Al4GeTe4 (I-4) by hybrid DFT (HSE06) => calculated least direct gap 2.58 eV, calculated band gap with spin-orbit coupling 1.99 eV
Ba2Ru3O10 (C2/m) by DFT (r2SCAN) => density 6.29 g/cm³, energy above competing phases 24 meV/atom, cohesive energy 5.13 eV/atom, states at Fermi level 0.32 per eV per atom
VSn2 (Fddd), treated as non-magnetic by r²SCAN+rVV10 => density 8.01 g/cm³, cohesive energy 3.98 eV/atom, states at Fermi level 0.649 per eV per atom
Fe4Ni3 (P-1), (0 1 -1)-oriented surface by r²SCAN+rVV10 => surface energy 2.79 J/m2
SrCu2Zn3 (Cmcm) by DFT (r2SCAN) => net magnetic moment 0.00 μB/atom
SrPb3S4 (Cmmm) by HSE06+D3 => calculated least direct gap 1.06 eV, density 6.78 g/cm³, energy above competing phases 12 meV/atom
olivine Cd2GeO4 by HSEsol, of the electrons alone, at long wavelengths => refractive index 1.899, birefringence 0.067
Nb2Te (C2/m) by r²SCAN+D4 => shear modulus 45 GPa, Young's modulus 120 GPa
TaBSe (R-3m) by r²SCAN+rVV10, quasi-harmonic to first order => thermal expansion along c at 300 K by r2SCAN 7.5 10⁻⁶/K
Cd2P2Se6 (R-3) by r²SCAN+rVV10 => net magnetic moment 0.00 μB/atom
Ti8N8H (F-43m), treated as non-magnetic by DFT (r2SCAN) => density 5.33 g/cm³, cohesive energy 6.27 eV/atom, states at Fermi level 0.415 per eV per atom
SnV4O12 (C2/c) by DFT (r2SCAN) => calculated band gap 2.62 eV